DFT results

We ran r2SCAN on substitutional In (In_Si) in Si and found that its unpaired electron count at charge 0 is 1, its unpaired electron count at charge -1 is 0.0 and its local magnetic moment on the In atom in charge state 0, within its PAW sphere is 0.08 Bohr magnetons. We ran r2SCAN on La on Ga's site in alpha-Ga2O3 [R-3c] and found that its unpaired electron count at charge +1 is 1 and its unpaired electron count at charge 0 is 0.0.